1. activated complex of the gas-phase reaction in which SiH₂Cl₂ silylates WOF₄ to yield WO(SiHCl₂)F₃ and HF, singlet PES: ωB97X-V length of the W-F bond being cleaved 2.15 angstrom, Mayer bond order for the W-F bond being cleaved 0.44, length of the H-Si bond being cleaved 1.85 angstrom, Mayer bond order for the H-Si bond being cleaved 0.37, forming W–Si bond length 2.86 angstrom, Mayer's bond order for the nascent tungsten-silicon bond 0.48
2. the gas-phase ligand exchange WO(CH3)2F2 + Al(CH3)3 → WO(CH3)3F + Al(CH3)2F: ωB97X-D3(BJ) W–F interatomic distance for the bond that reacts in the first reactant 1.86 angstrom, MBO(W–F) for the reacting bond in the first reactant 1.00, Hirshfeld charge of W in the first reactant 0.84 e, length of the reacting Al–C bond in the second reactant 1.96 angstrom, second-reactant Mayer bond order for the Al–C bond that undergoes reaction 1.05, Hirshfeld (stockholder) charge of aluminum in the second reactant 0.59 e